* Ru(0001) (clean surface), RuO4 adsorbed on a full inhibitor layer of 1,3-dimethylimidazol-2-ylidene (bound by IMe → C5H7N2* + ½ H2; 3.8 per nm²), 1.57 nm² surface unit cell, gas-phase pressure of 10 Pa: transition-state theory on r²SCAN+rVV10 (remark: not checked against measurements; the adsorbed precursor is ionized, so this holds only at about one per cell; with estimated vibrations) log₁₀ of the equilibrium fractional surface coverage of the undissociated molecule at 250 °C, reactions excluded 0.0
* Mo(110), with half a layer of O in threefold hollows (2×1), surface Mo atom (bonded to O and 10 Mo, and to I of the adsorbate; 1.1 Å below the adsorbate-free surface's top heavy atom) beside intact adsorbed SiH2I2, coverage 0.89 per nm²: PBEsol ΔSCF on r²SCAN+rVV10 geometries (remark: its lab check passed, but had no case like this; at best metastable, as a reacted form is lower) E<sub>B</sub>(Mo 3d5/2) (E<sub>F</sub> = 0, calibrated to one experimental line) 228.03 eV, Mo 3d5/2 binding energy shift relative to the substrate peak 0.14 eV
* gas-phase dissociative ionization e⁻ + TaMeCl4 → TaCl4 + CH3⁺ + 2 e⁻: r²SCAN-D4//ωB97X-D3(BJ) (remark: not checked against measurements) 0 K thermochemical limit for the reaction 12.41 eV
* a free-standing (11-20) film of 10 cation layers cut from wurtzite (P63mc) GaN, with 1 HF taken up on each face per 29 Å² cell: r²SCAN+rVV10 (remark: the same calculation in HSE06 missed its lab check; sensitive to the arrangement of H; the k-mesh can miss a band edge) ionisation energy I from bulk E<sub>v</sub> (mean of top and bottom faces) 7.01 eV
* monoclinic HZO [Pc, No. 7], point defect Pt<sub>i</sub>, ordered alloy, at the energy minimum of the migration path: hybrid DFT (HSE06) (remark: a rival form or path lies close; not checked against measurements) defect relaxation volume for q = 0 22.1 Å³
* gas-phase ion-pair formation e⁻ + Cu(allyl) → Cu⁻ + allyl⁺ + e⁻: PBE0-D3(BJ)//ωB97X-D3(BJ) (remark: not checked against measurements) 0 K thermochemical limit for the reaction 8.76 eV
* low-cristobalite SiO<sub>2</sub>(101) with 4.9 single silanol groups per square nanometre, reaction O-SiMe2(NMe2)* + MeOH → O-SiMe2(OMe)* + HNMe2 (co-reactant's ligand exchange; following O-H* + SiMe2(NMe2)2 → O-SiMe2(NMe2)* + HNMe2; the grafted Si is bonded to one O of the surface), surface supercell of 1.63 nm²: transition-state theory on r²SCAN+rVV10 (remark: this method missed its lab check on barriers; a higher saddle may lie on the way) log10 k (s⁻¹) for barrier crossing from the adsorbed state, 100 °C -2.3, log10 k (s⁻¹) for barrier crossing from the adsorbed state, 200 °C 0.9, log10 k (s⁻¹) for barrier crossing from the adsorbed state, 300 °C 2.9, log10 k (s⁻¹) for barrier crossing from the adsorbed state, 400 °C 4.4
* polar orthorhombic (Pca2_1) HfO<sub>2</sub>, Mo on 12.5% of cation sites, compensating cation vacancies on 6.25% of cation sites, zero stress, single Hf<sub>26</sub>Mo<sub>4</sub>O<sub>64</sub> SQS, single domain, axis 1 ∥ long axis, axis 3 ∥ P (fluorite reference): r²SCAN+rVV10 (remark: not checked against measurements) piezoelectric constant e<sub>31</sub> -3.13 C/m², piezoelectric constant e<sub>32</sub> -2.33 C/m², piezoelectric constant e<sub>15</sub> -0.68 C/m², piezoelectric constant e<sub>24</sub> 0.49 C/m²
* bixbyite indium(III) oxide, nearest-neighbor C<sub>O</sub>–H<sub>i</sub> pair, lowest-energy configuration for each charge state: hybrid DFT (HSE06) (remark: a charge isn't stable at this strain; not checked against measurements) (+1/-1) transition level above the valence band maximum under +2% biaxial (001) in-plane strain, for the lowest-energy orientation 2.521 eV
* amorphous multicomponent oxide with In, Ga and Zn cations in a mole ratio of 2:3:1, O atom (neighbours Ga at 1.83 Å (which has 3 O), Ga at 1.90 Å (4 O), In at 2.48 Å (6 O); 3.06 Å from the defect) at an O vacancy holding one H (charge 0; as H on metal; the missing O was bonded to 1 In and 2 Ga; nearest metals Ga at 1.8 Å, Ga at 1.9 Å, In at 2.2 Å, Ga at 3.5 Å and Ga at 3.8 Å): DFT (r2SCAN) (remark: not checked against measurements; a learned potential made the glass; this form is never the stable one in HSE06) ¹⁷O Fermi contact term -35.7 MHz, smallest-magnitude principal value of the ¹⁷O hyperfine tensor -20.0 MHz, intermediate-magnitude principal value of the ¹⁷O hyperfine tensor -20.7 MHz, largest-magnitude principal value of the ¹⁷O hyperfine tensor -66.3 MHz
* surface reaction Ta(C<sub>2</sub>H<sub>5</sub>)Br<sub>4</sub>* + H* → TaBr<sub>4</sub>* + C<sub>2</sub>H<sub>6</sub>* on the Al-terminated Al<sub>3</sub>Ta(110) surface: harmonic transition-state theory on RPBE//rev-vdW-DF2 300 °C reverse rate constant per site at unit coverages, log10(k/s⁻¹) -8.0
* reaction Al(acac)Cl* → Al(acac)* + Cl* on Al-terminated RuAl(100), acac: acetylacetonate: harmonic transition-state theory on RPBE//rev-vdW-DF2 (remark: the saddle has no imaginary mode on a rigid slab) lg(k<sub>fwd</sub>/s⁻¹) at 200 °C 3.9, lg(k<sub>fwd</sub>/s⁻¹) at 300 °C 5.5, lg(k<sub>fwd</sub>/s⁻¹) at 400 °C 6.6, 300 °C reverse rate constant per site at unit coverages, log10(k/s⁻¹) 9.2